| Crystal | Case | Functional | Remark | IR intensity per cell summed over both in-plane directions [km/mol] |
|---|---|---|---|---|
| α-cristobalite SiO2(101) with 4.9 single silanols per nm² | band of the bend of OH bonded to Si (mixed with the Si-O stretch of OH bonded to Si; motion of the slab's own bonds; one mode per cell) at the reacting site before the step O-H* + Hf(MeCp)2Me(OMe) → O-Hf(MeCp)2Me* + MeOH, 1.6 nm² cell | PBEsol | not checked against measurements; rough, from few k-points | 130 |